HSE06-D3(BJ)//r²SCAN+rVV10 with a CCSD(T) cluster correction gives the etch step (*Si)(*SiH)2SiH + HF(g) → (*Si)(*SiH)SiHF + *SiH2 (HF breaking the Si-Si chain bond) on Si(110), with one H on each top Si atom (1.25 nm² cell) (remark: r2SCAN+rVV10 missed its lab check on barriers) a ΔE‡ relative to the adsorbed reactants of 2.26 eV, a transition-state energy relative to the separated reactants of 2.16 eV and a backward activation energy Ea,b of 2.34 eV.
HSE06-D3(BJ)//r²SCAN+rVV10 gives the reaction O-H* + Ru(acac)3 → O-Ru(acac)2* + Hacac (Ru(acac)3 = tris(acetylacetonato)ruthenium) at a full inhibitor layer of bis(dimethylamino)dimethylsilane (bound by SiMe2(NMe2)2 + H* → SiC4H12N* + C2H7N; 2.1 per nm²) on amorphous SiO2 with 4.1 OH per nm² (1.45 nm² cell) (remark: not checked against measurements; crowded by its periodic images; one patch of a glass that a learned potential made; the slab has a lower form) a transition-state energy relative to the adsorbed state of 3.35 eV.